Calculated properties

According to DFT-PBEsol, Sn incorporated on the Ge sublattice (Sn_Ge) (4-fold site) in Ca2 Ge2 Pt1 [C2/m] (1 in every 12 substituted) has a substitution energy of 0.1 eV.